Calculated properties

CdSnO2 [P4mm], on the lattice of PbSnO2 / rev-vdW-DF2 (remark: without LO-TO splitting) / highest phonon wavenumber at q = 0 (without LO–TO splitting) 490 cm^-1